1. TiIrCuZn [F-43m]: DFT-r2SCAN states at the Fermi level per eV per atom of its element (Ti 3d) 1.18, states at the Fermi level per eV per atom of its element (Ir 5d) 0.40, states at the Fermi level per eV per atom of its element (Cu 3d) 0.19, states at the Fermi level per eV per atom of its element (Zn 3d) 0.013
2. Fr2Cu2Cl5 [Imma]: r2SCAN+rVV10 states at the Fermi level 0.26 per eV per atom
3. Cs3Ca2Br4Cl3 [Immm]: r2SCAN+rVV10 shifted to the HSE06 gap refractive index at 589 nm (along a) 1.70, refractive index at 589 nm (along b) 1.71, refractive index at 589 nm (along c) 1.71
4. NaDyS2 [R-3m]: DFT-r2SCAN electron density of states mass 1.4 m_e, effective density of conduction states at 300 K 4.1e+19 per cm³, distance to the next conduction band 2.78 eV, hole mass 1.0 m_e, hole density of states mass 2.0 m_e, effective density of valence states at 300 K 7.3e+19 per cm³